Simulation summary

Compound & Space group & System & Functional & Remark & Result \\
\hline
Rb2NaMnF6 & #139 & - & HSE06 hybrid DFT & - & calculated ε(lowest unoccupied) − ε(highest occupied) 3.561 eV; max. atomic spin moment ms 3.475 μ_B \\
(010) Au3GeSb surface & #2 & 18.7-Å-thick slab & DFT-LDA & doubtful & density of states within about 0.2 eV of the Fermi energy 0.372 states/eV per atom \\
LiNi2P2 & #139 & - & optB86b-vdW & - & density of states within about 0.4 eV of the Fermi energy 0.511 states/eV per atom \\
(10-10) Ti2InN surface & #194 & 7.9-Å-thick slab & DFT-LDA & doubtful: it includes the strain energy of another functional's geometry & surface energy σ 2.6 J/m^2 \\
Sr4Pb4S4Te3Se & #160 & - & AM05 & doubtful: it includes the strain energy of another functional's geometry & formation energy per atom -1.2 eV atom⁻¹ \\
TeSe2 & #12 & two-dimensional crystal, 1L & HSE06+D3 & - & calculated min. direct gap 2.494 eV; hole eff. mass (directional harmonic avg.) 0.458 m₀ \\
(100) Sc3Pt2Al surface & #71 & 5.3-Å-thick slab & r2SCAN meta-GGA & - & avg. NN distance rNN 2.699 Å; slab thickness between the outermost nuclei 4.040 Å; closest atom–atom distance 2.528 Å \\
HfW2TiSi4 & #6 & - & GGA-PBEsol & - & density of states within about 0.4 eV of the Fermi energy 0.450 states/eV per atom \\
BaLaBi & #139 & - & r²SCAN+D4+SOC & doubtful: it includes the strain energy of another functional's geometry & formation energy per atom -0.9 eV atom⁻¹ \\
La5In3 & #140 & - & SOGGA & doubtful: it includes the strain energy of another functional's geometry & formation energy per atom -0.4 eV atom⁻¹ \\
GeAsSe & C2/m & sheet, 3 layers & r²SCAN+D3(BJ)-ATM & - & cleaving energy 0.3 J/m^2 \\
InGaAl4P6 & #156 & neutral missing phosphorus atom (V_{P}) (site 4 of 6), 48-atom cell, μi = μi(pure element) & MACE-MPA-0 (machine-learned potential) & - & E_f 3.5 eV \\
(100) Cu3Sn surface & #139 & 5.7-Å-thick slab & r2SCAN meta-GGA & doubtful & density of states within about 0.2 eV of the Fermi energy 0.406 states/eV per atom \\
YGa2AlN4 & #25 & - & M06 & - & calculated largest gap near EF 3.572 eV; calculated ε(lowest unoccupied) − ε(highest occupied) 3.572 eV \\
La6IrCoPt2 & R3 & - & HISS & - & density of states within about 0.4 eV of the Fermi energy 0.607 states/eV per atom \\
(11-20) PtPdNi2 surface & #160 & 5.3-Å-thick slab & r2SCAN meta-GGA & - & calculated VBM–CBM gap 0.0 eV \\
(001) La2Ni3Si2 surface & #12 & 11.9-Å-thick slab & GGA-PBEsol & - & surface energy σ 1.6 J/m^2 \\
(11-20) Ta4SnC2P surface & #187 & 8.1-Å-thick slab & r2SCAN meta-GGA & - & work function Φ 4.2 eV \\
(100) Mg2ZnSSe2 surface & #36 & 18.5-Å-thick slab & HSE06 hybrid DFT & - & calculated VBM–CBM gap 3.6 eV \\
YScInAl & #99 & neutral missing scandium atom (V_{Sc}), 32-atom cell, μi = μi(pure element) & GGA-PBEsol & - & E_f 1.3 eV \\
ScAuOSe & #4 & neutral missing oxygen atom (V_{O}) (site 1 of 2), 32-atom cell, μi = μi(pure element) & r2SCAN meta-GGA & - & E_f 6.1 eV \\
(001) Nb2VAu2 surface & #139 & 22.8-Å-thick slab & BLYP & - & density of states within about 0.2 eV of the Fermi energy 0.883 states/eV per atom \\
Hf4AlC2Se & P-6m2 & (11-20) surface, 8.3 Å film & DFT-LDA & - & density of states within about 0.2 eV of the Fermi energy 0.562 states/eV per atom \\
NbSn & Cmcm & - & GGA-PBEsol & - & density of states within about 0.4 eV of the Fermi energy 0.566 states/eV per atom \\